DFT results

(0001) surface of β-Si₃N₄ terminated by NH₂ (6.0 nm⁻²) and NH (6.0 nm⁻²), etch step (*N)2(*NH)GeF + HF(g) + H2O(g) → (*N)2GeF2···*NH2 + H2O(g) (HF adding across the Ge-N back bond (to *NH), with H2O as the proton's relay; Ge in place of the reacting Si atom), computational cell spanning 1.50 nm² in the surface plane
functional: r²SCAN+rVV10
remark: charges from the smooth valence density
Bader effective charge of the reacting Ge atom at the reaction's saddle point: 2.27 e
Bader effective charge of the reacting N atom at the reaction's saddle point: -1.68 e
Bader effective charge of the reacting F atom at the reaction's saddle point: -0.82 e
Bader effective charge of the reacting O atom at the reaction's saddle point: -1.31 e